SiO₂(101) (α-cristobalite) with 4.9 F nm⁻², ligand transfer F* + HCOOH → HCOO* + HF, which hands HCOO to a top Si atom (originally bonded to 3 O and 1 F), cell area 1.63 nm²
functional: transition-state theory on RPBE//r2SCAN+rVV10
remark: r2SCAN+rVV10 missed its lab check on barriers
log10 r (r in s⁻¹ per free site) from the gas phase at 1 Torr, 150 °C: -11.4
log10 r (r in s⁻¹ per free site) from the gas phase at 1 Torr, 250 °C: -9.1
log10 r (r in s⁻¹ per free site) from the gas phase at 1 Torr, 350 °C: -7.5

amorphous In-Ga-Zn-O (In:Ga:Zn = 2:1:1), hydroxyl's O at interstitial H (charge -1; with two electrons trapped on metals)
functional: r2SCAN ΔSCF
remark: a learned potential made the glass; most sites may ionize in a larger cell; some sites aren't minima in HSE06; most sites include a lasting rearrangement of the glass; most sites are probably less stable than at charge +1
O 1s XPS BE shift variability between sites (1 SD, n = 33): 0.56 eV

SiCl₄* dissociation to SiCl₃* + Cl* on the (112) face of Si-terminated tetragonal MoSi₂ carrying 2.4 (CH₃)₃CN per nm², A = 1.65 nm²
functional: RPBE//rev-vdW-DF2
remark: the barrier may be too high, as the path starts above the reactants' lowest state; the surface itself rearranges; the layer rearranges into a higher form than its reference, and a lower one may exist; the barrier may be too low, as DFT didn't follow the whole path
energy of the activated complex relative to the reactant in the gas phase: 2.18 eV

aluminum arsenide, substitutional Ge on the As site (GeAs), q = +1, S = 2/2, without phonon–carrier scattering, n_def = 1×10²⁰ cm⁻³
functional: HSE06 (partly with r2SCAN force constants) + T-matrix and Boltzmann transport
remark: the same calculation in r2SCAN missed its lab check on dopants that give free carriers; the defect's scattering is probably a little low; leaves out scattering by the defect's spin or reorientation; rough, as its electronic state depends on the k-points
lattice thermal conductivity reduction at 300 K: 68 %
additional thermal resistivity at 300 K: 22 m K/kW

GaP(110) surface without adsorbates, reaction Zn (adatom) + Ga (top layer) → Zn (top layer) + Ga (adatom) (an adatom's exchange into the top layer), surface supercell of 1.25 nm²
functional: ωB97M-V//r2SCAN+rVV10
remark: not checked against measurements
reaction energy (ΔE_rxn): -0.01 eV

WSe2 (P63/mmc), 2H polytype, in tension along [10-10], other stresses relaxed
functional: optB88-vdW
true axial stress σt under 1% tensile strain: 1.66 GPa
true axial stress σt under 2.5% tensile strain: 3.98 GPa
true axial stress σt under 5% tensile strain: 7.41 GPa
true axial stress σt under 7.5% tensile strain: 10.4 GPa
true axial stress σt under 10% tensile strain: 12.9 GPa
true axial stress σt under 12.5% tensile strain: 15.0 GPa

Ti(C₆H₆)* → Ti* + C₆H₆* step on nitrogen/titanium-terminated TiN(100)
functional: RPBE//rev-vdW-DF2
Ea from the adsorbed reactant: 2.05 eV

hydroxylated ZnO (wurtzite) (0001), 5.6 bridging OH/nm^2, reaction O-In(NMe2)2* + H2O → O-In(NMe2)(OH)* + HNMe2 (co-reactant's ligand exchange; following O-H* + In(NMe2)3 → O-In(NMe2)2* + HNMe2; the grafted In is bonded to one O and one OH of the surface), surface supercell of 1.08 nm²
functional: transition-state theory on rev-vdW-DF2//r2SCAN+rVV10
remark: r2SCAN+rVV10 missed its lab check on barriers; a barrierless path may exist; the polar slab has an unscreened field; the products lie above the transition state; the reference surface relaxed to a lower form
log10 of the rate constant in s⁻¹ from an intermediate at 100 °C: 10.9
log10 of the rate constant in s⁻¹ from an intermediate at 200 °C: 11.3
log10 of the rate constant in s⁻¹ from an intermediate at 300 °C: 11.7
log10 of the rate constant in s⁻¹ from an intermediate at 400 °C: 11.9

IGZO (P2/m), vacancy–N defect pair (VZn–NO), cation-ordered structure, O site coordinated by 2 Ga + 2 Zn (mean distance 1.99 Å), total magnetic moment 2 μB for q = +1 and 1 μB for q = 0
functional: HSE06
remark: one charge is never the lowest (negative U); such values missed their lab check
relaxation energy in charge state +1, from the equilibrium geometry of charge state 0: 1.36 eV
mean number of phonons emitted (Huang–Rhys factor) on relaxing in charge state +1 from the charge 0 geometry: 37
accepting-mode phonon energy ħΩ for charge state +1, along the +1/0 configuration coordinate: 33 meV
accepting-mode phonon energy ħΩ for charge state 0, along the +1/0 configuration coordinate: 35 meV
PL FWHM (0 K, hole capture, initial charge 0): 0.53 eV

(100)-oriented LiF surface, reaction Li* + F* + 2 CH3CN(g) → Li vacancy + LiF(CH3CN)2(g) at a top Li atom (originally bonded to 5 F), cell area 1.18 nm²
functional: r2SCAN+rVV10
remark: not checked against measurements
net reaction energy per atom removed: 2.66 eV

Si₃H₈* → SiH₃SiH₂SiH₂* + H* on W-precovered, Si-terminated tetragonal WSi₂(112) (18.5 W/nm²), A = 1.24 nm²
functional: r2SCAN+rVV10//rev-vdW-DF2
remark: the same calculation in rev-vdW-DF2 missed its lab check on clean surfaces' barriers; the layer is metastable; no saddle, as the path falls straight to the products; a reactant or product has no intact minimum; further bonds break past the saddle
Ea,app along the proposed path (gas-phase reactant as reference): -7.77 eV

V_O with added H near the a-HfO₂/a-SiO₂ interface, at a depth of 2.7 Å in amorphous HfO₂ from interface 1
functional: TASK
remark: one site in one model; a metastable level in HSE06; the passivant doesn't stay bonded at the defect; a nearby site is lower; a lower state of another sort isn't counted; the same calculation in HSE06 missed its lab check
(+3/+2) charge transition level above the a-HfO₂ VBM: 3.48 eV

β-gallium oxide (C2/m), substitutional Li on the Ga site (LiGa), charge +1, spin 3/2, on the Ga site with 4 O at a mean 1.84 Å, about Cs symmetry, nucleus: O with 1 Li at 1.93 Å and 2 Ga at 2.03 Å, with the most spin
functional: HSE06
remark: the ground state is unsure
isotropic hyperfine parameter a for ¹⁷O: -16.5 MHz
¹⁷O anisotropic hfi parameter (A∥ − a)/2: -44.7 MHz
¹⁷O quadrupolar coupling constant CQ: -14.8 MHz
EFG asymmetry parameter η: 0.18
integrated spin magnetization in the atom's Voronoi volume: 0.929 electrons
s contribution to the site's PAW-sphere spin magnetisation: 0.013 electrons

single copper adatom on the (111) surface of platinum with quarter-monolayer carbon coverage
functional: RPBE
remark: the same calculation in r2SCAN+rVV10 missed its lab check on metal adatoms; the added element's arrangement is assumed
adsorption energy relative to the free atom (negative = bound): -2.561 eV

a-GaZnO (Ga:Zn = 1:1), O atom (bonded to 1 Ga and 3 Zn; to 1 Ga and 2 Zn without the defect; 3.02 Å from the defect) at interstitial H (charge -1; as H on metal; nearest metals Zn at 1.7 Å, Zn at 1.7 Å, Zn at 2.8 Å, Zn at 3.1 Å and Ga at 3.2 Å)
functional: LAK on r2SCAN geometries
remark: such values missed their lab check; a learned potential made the glass; usually not the lowest form at this charge; the sign means little, as η is near 1
oxygen-17 quadrupolar coupling C_Q: -2.97 MHz

O₂ adsorbed on the clean α-Al₂O₃(11̄02) surface, molecular adsorption, coverage 0.82 nm⁻²
functional: r2SCAN+rVV10
remark: not checked against measurements
ΔE_ads (negative means binding): -0.31 eV

HfF₄ + BCl₃ → HfClF₃ + BCl₂F ligand-exchange transition state in the gas phase, step 1 of the 2-step singlet mechanism
functional: ωB97X-D3(BJ)
B-F bond distance (bond that forms during the reaction): 2.10 Å
MBO of the B–F bond that forms in the reaction: 0.21

HfZrO4 (Pc), La on Zr's site next to W on Hf's site, an ordered alloy, in its lowest form at each charge
functional: r²SCAN
remark: not checked against measurements
(+/0) charge transition level above the VBM: 2.57 eV
linear pressure coefficient of ε(+1/0) − E_VBM: -2 meV/GPa
pressure coefficient of the energy separation from the (+1/0) level up to the CBM: 15 meV/GPa

reaction Co(iPr-amd)* + O* → Co* + CH3CH(CH3)NC(CH3)(O)NCH(CH3)CH3* on Co(0001), iPr-amd: N,N'-diisopropylacetamidinate
functional: r2SCAN+rVV10//rev-vdW-DF2
remark: this method puts whole depositions too far uphill
ΔE_rxn (species adsorbed separately): 1.07 eV

aqueous cleavage of the Si-Si bond of SiF-Si at a corner of a ten-atom cage cut from silicon and capped with H, as on a (111) face (a cluster model of silicon) by water (helped by NH3), 3 extra explicit H2O, [etchant] = 1 M, associative pathway
functional: ωB97M-V/SMD//B3LYP-D4
remark: this method missed its lab check
electronic energy of the entrance-channel complex relative to the separated-reactant asymptote: -29.7 kJ/mol
electronic energy of the first saddle point (Si–O bond making with H transfer) relative to the separated-reactant asymptote: -10.0 kJ/mol
electronic energy of formation of the first intermediate (adduct) from the isolated reactants: -53.0 kJ/mol
electronic energy of the second intermediate (bond cleaved, new group on the central atom) relative to the separated reactants: -40.1 kJ/mol
ΔEel of the H-transfer transition state TS3 vs. separated reactants: 0.0 kJ/mol
electronic energy change from the isolated reactants to the product complex: -117.8 kJ/mol

beta-Si3N4 (P63/m), Al on Si's site next to Al on Si's site, charge -1, spin 1/2, about Cs symmetry, nucleus: Al with 4 N at 1.81 to 1.87 Å, part of the defect, 1.87 Å from the atom with the most spin, mean of 2 alike
functional: HSE06
remark: the isotropic part lacks core polarization
aluminum-27 A-tensor principal value closest to zero: -22.5 MHz
aluminum-27 A-tensor principal value ranked second by magnitude: -23.6 MHz
²⁷Al principal hyperfine constant Aii (largest in magnitude): -24.3 MHz

amorphous In-Ga-Zn oxide (In:Ga:Zn = 1:1:2), Ga atom (bonded to 5 O at 1.87 to 2.06 Å), defect-free, quenched sample 8
functional: LAK on r2SCAN geometries
remark: such values missed their lab check; a learned potential made the glass
C_Q(⁷¹Ga): -5.0 MHz

polar o-phase (Pca21) Hf₀.₇₅Zr₀.₂₅O₂ containing uncompensated O vacancies at a site concentration of 6.25%, zero stress, one Hf₂₄Zr₈O₆₀ SQS supercell, coherent switching path through the t-phase
functional: r2SCAN+rVV10
transition-state cell volume normalised by the number of cation sites: 33.09 Å3
calculated band-gap energy (at the transition state): 0.56 eV

Si-H bond of Si(SiH₃)₂(OH)-H, a cluster model of Si, cleaved in water by OH⁻ with N(CH₃)₄⁺, 3 additional explicit water molecules, 1 M preassociated etchant, associative pathway
functional: PBE0-D3(BJ)/SMD//B3LYP-D4
remark: this method missed its lab check
complexation free energy at 25 °C (reactant complex minus separated reactants): -21.4 kJ/mol
first transition-state free energy with respect to infinitely separated reactants (silicon–oxygen bond formation and hydrogen transfer, 25 °C): 30.4 kJ/mol
G_rel of the 1st intermediate (adduct, T = 25 °C, referenced to separated reactants): 9.2 kJ/mol
Gibbs free energy of the second intermediate (bond cleaved, new group on the central atom) relative to the separated reactants at 25 °C: 13.1 kJ/mol
relative Gibbs energy of the post-reaction complex (25 °C, separated reactants as zero): -87.4 kJ/mol